Computed values

Q: What does r²SCAN give for ZrTiNi2Sn2 (R3m, no. 160)?
A: The crystallographic density D_x is 7.54 g/cc, the E_hull (compound itself excluded from the hull) is 12 meV per atom and the atomisation energy per atom is 5.02 eV atom⁻¹.